Formula & Case & Functional & Result \\
\hline
gaseous AlMe2(SH) & name: dimethyl(sulfanyl)aluminium & ωB97M-V without VV10//ωB97X-D3(BJ) & μ$_{tot}$ 1.63 D \\
gaseous AsF2 & - & PBE0-D3(BJ) & molecular dipole 2.23 D; E$_{HOMO}$ -6.63 eV; calculated frontier orbital energy gap 3.70 eV; zero-point correction 9.9 kJ mol⁻¹; S° at T = 298 K 277 J/(mol K); harmonic ν̃ of the most intense IR band 682 cm^-1 \\
an isolated pair of neutral H and Te atoms & lowest electronic state found, positive if the Te end is positive & scalar-relativistic r2SCAN & dipole moment function μ(R) at R = 0.05 Å -0.17 D; dipole moment function μ(R) at R = 0.07 Å -0.11 D; dipole moment function μ(R) at R = 0.1 Å -0.11 D; dipole moment function μ(R) at R = 0.125 Å -0.12 D; dipole moment function μ(R) at R = 0.15 Å -0.13 D; dipole moment function μ(R) at R = 0.2 Å -0.12 D \\
gaseous Mo(OB(OSiH3)2)Cl4 & - & ωB97X-D3(BJ) & μ$_{tot}$ 2.48 D \\